With DFT (r2SCAN), we obtain for a Zn atom (bonded to 3 O; to 4 O without the defect; 2.49 Å from the defect) at an O vacancy (charge +2; the missing O was bonded to 1 Ga and 3 Zn; nearest metals Zn at 2.5 Å, Zn at 2.7 Å, Zn at 2.8 Å, Zn at 2.9 Å and Ga at 3.0 Å) in amorphous Ga-Zn oxide (Ga:Zn = 1:2) (remark: not checked against measurements; a learned potential made the glass; includes a lasting rearrangement of the glass; without the cell's charged background, about 0.2 eV higher per unit of positive charge; with the core hole its sign may differ) an initial-state chemical shift of the Zn 1s binding energy from its mean in the defect-free film of 0.10 eV and a ΔEB(Zn 1s, initial state) with respect to the same site in the defect-free cell of -0.14 eV.
Calculations on wurtzite-type GaN with zinc substituted on 25% and germanium on 25% of the cation sites (fully relaxed, single Ga24Zn12Ge12N48 SQS) with r2SCAN+rVV10 (remark: not checked against measurements) yield a stiffened longitudinal acoustic velocity along c of 7.92 km s⁻¹.
With HSE06 on r2SCAN+rVV10 geometries, we obtain for wurtzite-type Al0.75Sc0.25N with magnesium substituted on 2.08% and silicon on 2.08% of the cation sites (fully relaxed, one Al34Sc12SiMgN48 SQS, lowest unconstrained polarization switching pathway found for 48 f.u.) (remark: not checked against measurements) an energy barrier to polarisation reversal, ΔEb of 71.7 meV per formula unit.
With PBEsol on HSE06 geometries, we obtain for Fe on Ge's site in rutile GeO2 (P42/mnm) (charge -1, spin 5/2, about D2h symmetry, nucleus: Fe with 6 O at 1.96 to 1.99 Å, part of the defect and with the most spin) (remark: transition-metal guests' couplings missed their lab check; the orbital term is left out, and may be large) an A_iso(⁵⁷Fe) of -16.3 MHz and an anisotropic ⁵⁷Fe hyperfine coupling constant b (A∥ = a + 2b) of -0.26 MHz.
With rev-vdW-DF2, we obtain for the reaction Al(CH3)3* → Al(CH3)2* + CH3* on Mo(110) precovered with 2.9 (CH3)3CN per nm² (1.75 nm² cell) a breaking Al-C bond distance at the TS of 2.25 angstrom, a transition-state imaginary-mode wavenumber with immobile slab atoms, sign dropped of 148 1/cm, a q_Bader(ads) at the TS of -0.27 e and a ZPE correction to the forward barrier of -0.03 eV.
With HSE06 on r2SCAN+rVV10 geometries, we obtain for wurtzite-type AlN with boron substituted on 16.7% and lutetium on 16.7% of the cation sites (0 GPa, one Al32B8Lu8N48 quasirandom supercell, spatially uniform +P to −P switching through P6_3/mmc) a computed Eg (at the transition state) of 3.33 eV.
Calculations on a freestanding ZrO2 membrane with (100) faces and 6 cation layers, derived from the polar oIII polymorph (Pca2_1) (c as the polar axis, adsorbate-free 1×2 supercell of area 51 Å² containing 1 Mg_Zr and 1 V_O, dopants in the second cation layer from the surface) with one-shot HSE06 on r2SCAN+rVV10 orbitals and geometries (remark: not checked against measurements; the k-mesh can miss a band edge) yield a vacuum level on the side nearer the dopants minus the valence band edge energy of 8.55 eV, an ionization energy at the surface far from the dopants of 8.36 eV, an electron affinity χ on the dopant side of 3.33 eV, a surface electron affinity on the side of the slab furthest from the dopant atoms of 3.13 eV and a computed Eg (counting any surface states) of 5.22 eV.
Calculations on nickel–CH3N(CH3)CH2C(CH3)O fragment on the Al-terminated NiAl(100) surface with rev-vdW-DF2 yield a shortest Ni-Al distance (adsorbate Ni, surface Al) of 2.33 angstrom, a nearest-neighbor distance from adsorbate Ni to surface Ni of 2.60 angstrom, a shortest C-Al distance (adsorbate C, surface Al) of 2.15 angstrom, a shortest O-Al distance (adsorbate O, surface Al) of 1.77 angstrom, a longest carbon-carbon bond length in the adsorbate of 1.54 angstrom and an internal C-O bond length of the adsorbate of 1.44 angstrom.
With harmonic transition-state theory on RPBE//rev-vdW-DF2, we obtain for *Rh(CH2CHCH2)(CO)2 + *H → *Rh(CO)2 + *CH3CHCH2 on Rh(100) (remark: the saddle is only one stage's, and another may be higher; DFT didn't follow the whole path) a log10 of the site-normalized forward rate constant in s⁻¹ at unit coverages, 200 °C of 6.2, a log10 of the site-normalized forward rate constant in s⁻¹ at unit coverages, 300 °C of 7.5, a log10 of the site-normalized forward rate constant in s⁻¹ at unit coverages, 400 °C of 8.4 and a log10 of the reverse reaction rate per site in s⁻¹ at unit coverages and 300 °C of 5.3.
With r2SCAN+rVV10, we obtain for the etch step (*O)3SiF + H2O(g) → (*O)2SiF(OH) + *OH (H2O breaking the Si-O back bond; biaxially strained by +2%) on single-silanol-terminated (101) surface of α-cristobalite SiO2 with a hydroxyl density of 4.9 nm⁻² (periodic slab with a lateral area of 1.70 nm²) a product Si-O bond length (new bond) of 1.63 angstrom and a product O-H bond length (new bond) of 0.96 angstrom.
Calculations on Ca adatom on suspended single-layer 1H-MoS2 with a single Re_Mo substitution (in its adsorbed configuration) with r2SCAN+rVV10 (remark: this method missed its lab check) yield a distance from the sheet's mid-plane of 3.32 angstrom.
Calculations on S on C's site next to Ti on Si's site in 4H-SiC (P63mc) (4H polytype, charge +1, spin 1/2, on the quasi-cubic site of C and the quasi-cubic site of Si, about Cs symmetry, nucleus: Si with 3 C at 1.84 to 1.85 Å and 1 S at 2.17 Å, 3.78 Å from the atom with the most spin, mean of 2 alike) with hybrid DFT (HSE06) (remark: not fully relaxed; the isotropic part lacks core polarization) yield a ²⁹Si isotropic hyperfine coupling constant of -14.6 MHz and a ²⁹Si anisotropic hyperfine parameter b (with A∥ = a + 2b) of -1.31 MHz.
Calculations on Cd-doped SiGe (F-43m, 7.3×10²⁰ cm⁻³, 3.12% of Ge sites substituted) (long-range-ordered alloy, regularly spaced neutral dopants, constrained to the pristine r2SCAN cell, no SO coupling) with TASK on r2SCAN geometries (remark: not checked against measurements) yield a dopant-induced energy shift of the lowest-lying state split from the valence-band edge of -0.609 eV, a spectral weight of the lowest VBM-derived level of 26 %, a doping-induced shift of the second-lowest sublevel of the split valence band edge of 0.388 eV and a Bloch spectral weight of the second level of the split VBM in order of increasing energy of 72 %.
With HSE06 on r2SCAN geometries, we obtain for AlN (P63mc) with Sb on 2.78% of the N sites (1.3×10²¹ cm⁻³) (periodic array of neutral dopants, at the undoped r2SCAN lattice, no spin-orbit coupling) (remark: not checked against measurements) a ΔEV on doping (host-core aligned) of -0.170 eV, a remaining spectral weight at the top of the valence band of 85 %, a Sb share of the VB edge of 1.6 %, a shift of the conduction band minimum on doping, referenced to the host atomic cores of -0.096 eV, a Bloch character retained by the conduction band edge of 84 % and a CBM weight on Sb of 0.9 %.
With transition-state theory on RPBE with PBEsol's prefactor, we obtain for an individual Ta adatom at the Pt(111) B-step with triangular microfacets (remark: the same calculation in r2SCAN+rVV10 missed its lab check on barriers; the adatom is metastable, as it's lower once it enters or rearranges the surface; the program warned about an electronic state; the prefactor is assumed, and may be tenfold off) an exchange-mediated step-descent rate per path, 25 °C of 1.1e+11 s⁻¹.
Calculations on the (As_Ga + Be_Ga) complex in zinc-blende GaAs (F-43m) (in the q = -1 charge state) with DFT (r2SCAN) yield a Bader partial charge q on one arsenic atom lying 1.4 Å from the defect center of -0.77 e, a Bader partial charge q on one arsenic atom lying 2.0 Å from the defect center of 0.21 e, an average Bader charge of 2 As atoms 3.0 Å from the defect center of -0.91 e, an average Bader charge of 2 As atoms 3.2 Å from the defect center of -0.56 e, an average Bader charge of 2 Ga atoms 3.5 Å from the defect center of 0.66 e and a Bader partial charge q on one arsenic atom lying 4.1 Å from the defect center of -0.90 e.